Task: estimate the r2SCAN + spin-orbit coupling result for cubic double perovskite Cs2AgCrBr6.
Answer: orbital contribution to the Br magnetic moment with spins oriented along the c axis 0.002 μ_B and Br orbital magnetic moment (spin quantization axis along a) 0.002 μ_B

Task: estimate the r2SCAN+rVV10 result for LiHgSnI3 (P21/m).
Answer: magnitude of e²qQ/h at the Hg site 14.5 MHz and highest NQR transition frequency for Hg 7.78 MHz

Q: What does r2SCAN + spin-orbit coupling give for Hf3Fe2Co (P4/mmm)?
A: The m_orb(Fe) for M ∥ b is 0.007 μ_B, the orbital contribution to the Fe magnetic moment with spins oriented along the c axis is 0.006 μ_B and the orbital contribution to the Co magnetic moment with spins oriented along the c axis is 0.058 μ_B.

Q: What does DFT-r2SCAN give for La2Pt4AuSi3 (P-4m2)?
A: The V_zz(Au) is 13.6 ×10²¹ V/m² and the gold electric field gradient (EFG) asymmetry parameter is 0.00.